Task: estimate the r2SCAN+rVV10 result for a Xe atom (bonded to Rh of the surface) of reacted XeF2 (split into Xe (on Rh) and 2 × F (on Rh)) on bare Rh(111) (coverage 1.01 per nm²) (remark: other products may be lower).
Answer: r(Xe_ads–Rh_surf) 2.94 Å and height h above the top non-H atom of the adsorbate-free slab 3.0 Å